Within r²SCAN+rVV10, monoclinic CaHfSb$_{3}$Zn in No. 11 is found to have an interband ε$_{2}$ averaged over 800–2500 nm of 14. tetragonal CTe$_{4}$Y$_{5}$ in No. 79 was studied in r²SCAN+rVV10, where its N_4d(E$_{F}$) of Y in states/(eV·Y atom) equals 1.06, its N_2p(E$_{F}$) of C in states/(eV·C atom) equals 0.074, its N_5s(E$_{F}$) of Te in states/(eV·Te atom) equals 0.011 and its N_5p(E$_{F}$) of Te in states/(eV·Te atom) equals 0.078.